Simulation summary

According to SevenNet-0 (machine-learned potential), Na3AuTe2 (space group I4132) (remark: without LO-TO splitting) has a highest zone-center phonon of 180 cm-1.
At the DFT-PBEsol level, AlPb2NbO6 (space group Amm2) (remark: without LO-TO splitting) shows a highest zone-center phonon of 714 cm-1.
According to hybrid DFT (HSE06), Y3As2 (space group R-3m) (remark: without LO-TO splitting) has a highest zone-center phonon of 207 cm-1.
At the DFT-PBEsol level, Cs2AgCoCl6 (space group P-3m1) (remark: without LO-TO splitting) shows a highest zone-center phonon of 324 cm-1.
According to MACE-MPA-0 (machine-learned potential), Hf2PdNi3Al2 (space group P3m1) (remark: without LO-TO splitting) has a highest zone-center phonon of 336 cm-1.
According to SevenNet-0 (machine-learned potential), LuGaB2O6 (space group R-3) (remark: without LO-TO splitting) has a highest zone-center phonon of 1191 cm-1.
According to PET-OMAD-S (machine-learned potential), Ba2BiCl (space group R-3m) (remark: without LO-TO splitting) has a highest zone-center phonon of 102 cm-1.
At the PET-OMat-S (machine-learned potential) level, Rh8Ge (space group I4/mmm) (remark: without LO-TO splitting) shows a highest zone-center phonon of 212 cm-1.
According to DFT-PBEsol, Hg4MnSe4Te (space group I-4) (remark: without LO-TO splitting) has a highest zone-center phonon of 215 cm-1.
At the r2SCAN+D3(BJ) level, C10H20N6NiO8S2 (space group P-1) (P = 0.5 GPa) (remark: without LO-TO splitting) shows a highest zone-center phonon of 3345 cm-1.
According to MACE-MPA-0 (machine-learned potential), ZrNbGe (space group I4/mmm) (remark: without LO-TO splitting) has a highest zone-center phonon of 238 cm-1.
At the EAM (force field) level, Co2Pt5Ni5 (space group C2/m) (remark: without LO-TO splitting) shows a highest zone-center phonon of 258 cm-1.
At the PET-OMat-S (machine-learned potential) level, Y3In4Al2 (space group C2/m) (remark: without LO-TO splitting) shows a highest zone-center phonon of 260 cm-1.
According to MACE-MPA-0+D3(BJ) (machine-learned potential), BeHg3SeTe3 (space group Amm2) (remark: without LO-TO splitting) has a highest zone-center phonon of 452 cm-1.
According to MACE-MPA-0 (machine-learned potential), B2 CuSc (remark: without LO-TO splitting) has a highest zone-center phonon of 149 cm-1.
According to DFT-PBEsol, potassium hexafluoroantimonate (KSbF6) (space group Fm-3m) (remark: without LO-TO splitting) has a highest zone-center phonon of 642 cm-1.